Simulation summary

According to GGA-PBE, La2CaS4 (I-42d, No. 122) has a theoretical density of 4.50 g/cm3, a formation energy ΔEcp relative to the most competing phases of 13 meV atom⁻¹ and a cohesive energy of the solid of 5.41 eV atom⁻¹. Measurements on La2CaS4 (Th3P4 type, I-43d) find a density of 4.52 g/cm³ (X-ray).